First-principles data

AlInTe3 (space group Cc) was studied in DFT (r2SCAN), where its electronic permittivity by r2SCAN equals 8.19.

Within DFT (r2SCAN), Bi2In2Se5 (space group P-3m1) is found to have an electronic permittivity by r2SCAN of 11.26.

Within DFT (r2SCAN), Ca3CdTe4 (space group P-43m) is found to have an electronic permittivity by r2SCAN of 4.60.

CaMgO2 (calcium magnesium oxide) (space group Pmmn) was studied in DFT (r2SCAN), where its electronic permittivity by r2SCAN equals 3.37.

GaMg2O6Sb (space group R3) was studied in DFT (r2SCAN), where its electronic permittivity by r2SCAN equals 3.67.

Within DFT (r2SCAN), N3VZn2 (space group Cmc21) is found to have an electronic permittivity by r2SCAN of 8.09.

Ag2CsKTe2 (space group P-3m1) was studied in DFT (r2SCAN), where its electronic permittivity by r2SCAN equals 6.49.

Within DFT (r2SCAN), cubic yttrium oxide is found to have an electronic permittivity by r2SCAN of 3.75. Experiment gives Y2O3 (Ia-3) an electronic permittivity of 3.64.

Within DFT (r2SCAN), GaO3Sc (space group C2/m) is found to have an electronic permittivity by r2SCAN of 3.85.

scheelite-type zirconium silicate was studied in DFT (r2SCAN), where its electronic permittivity by r2SCAN equals 4.23. Experiment gives ZrSiO4 (phase not stated) an electronic permittivity of 3.8 (refractive index squared).

AlNO2Zn2 (space group Cmc21) was studied in DFT (r2SCAN), where its electronic permittivity by r2SCAN equals 4.13.

Cu2Se3SiTeZn (space group Cm) was studied in DFT (r2SCAN), where its electronic permittivity by r2SCAN equals 9.10.

Within DFT (r2SCAN), sulvanite-type Cu3TaSe4 (space group P-43m) is found to have an electronic permittivity by r2SCAN of 6.80.

Within DFT (r2SCAN), Li2MgO4Ti (space group I-4m2) is found to have an electronic permittivity by r2SCAN of 4.44.

AgKO (space group I4/mmm) was studied in DFT (r2SCAN), where its electronic permittivity by r2SCAN equals 3.65.

Mg4Te5Zn (space group R3m) was studied in DFT (r2SCAN), where its electronic permittivity by r2SCAN equals 5.49.

Within DFT (r2SCAN), CdSSeZn (space group R3m) is found to have an electronic permittivity by r2SCAN of 5.98.

Within DFT (r2SCAN), BaHgO2 (space group R-3m) is found to have an electronic permittivity by r2SCAN of 3.43.

BeHg3S4 (space group I-42m) was studied in DFT (r2SCAN), where its electronic permittivity by r2SCAN equals 7.93.

Within DFT (r2SCAN), InSbTe3 (space group R3m) is found to have an electronic permittivity by r2SCAN of 23.85.

K2NiF4-type barium orthostannate was studied in DFT (r2SCAN), where its electronic permittivity by r2SCAN equals 3.99.

MgO3Zn2 (space group Cmc21) was studied in DFT (r2SCAN), where its electronic permittivity by r2SCAN equals 3.63.

Within DFT (r2SCAN), Ca3(PO4)2 (tricalcium phosphate) (space group R-3m) is found to have an electronic permittivity by r2SCAN of 3.03.

P11Tl3 (space group Cm) was studied in DFT (r2SCAN), where its electronic permittivity by r2SCAN equals 11.75.